Simulation summary

SrY2F8 (C2/m) / HSE06 / median optical excitation energy 15.15 eV
ordered ZnSe₀.₅Te₀.₅ (Cm), neutral lithium at an interstitial site, 36-atom supercell, referenced to the pure elements / PBEsol+D3(BJ) (remark: doubtful: it includes the strain energy of another functional's geometry) / energy of formation 0.0 eV
RbNaHg₂Br₆ (R3̄) / PBEsol+D3(BJ) / calculated lowest direct bandgap 2.121 eV
Ru₂CoAl₃(100) slab (P4/nmm), 6.2 Å thin film / PBEsol / mean distance to the closest neighbouring atom 2.502 Å / z_max − z_min of the slab's atomic positions 4.177 Å / smallest interatomic separation 2.449 Å
W₂IrRh, (110)-oriented slab, film thickness ~8 Å / TM / N(E) within ~0.2 eV of EF 0.958 states/eV per atom
Hf₂PtSi₂ (P4/mbm) / PET-OMat-S (machine-learned potential) / lowest optical phonon frequency at Γ (imaginary shown as negative) 63.99 cm⁻¹
Pb₅S₂Se₂Te (Cm), substitutional indium on the lead site (next to 3 S and 3 Se), site fraction 1/15 / r2SCAN / substitution energy 0.7 eV
Sc₂GaAl₅N₈ (Cm), neutral vacant aluminum site (site 3 of 4), 32-atom supercell, referenced to the pure elements / PBEsol (remark: doubtful) / energy of formation 9.0 eV
ZrSnS₄ (C2/c), two-dimensional structure, 2-layer-thick film / HSE06+D3 / E_vac − E_VBM 7.4 eV
Fe₃Co₃Ni (Fmm2) / r2SCAN / unit cell dimension a 3.512 Å / length of lattice vector b 3.513 Å / cell parameter along the c axis 25.50 Å / mass per unit volume 8.509 g/cm^3 / mean distance to the closest neighbouring atom 2.474 Å / mean Ni–neighbor distance (12 nearest neighbors) 2.496 Å
ordered Mg₀.₈Zn₀.₂Ag (P4/mmm) / r2SCAN+SOC (remark: doubtful: it includes the strain energy of another functional's geometry) / ΔHf -0.2 eV/atom
Sc₃CoAl₃Sn₂(101̄0) slab (P6̄2m), 6.0 Å thin film / r2SCAN / calculated energy gap 0.0 eV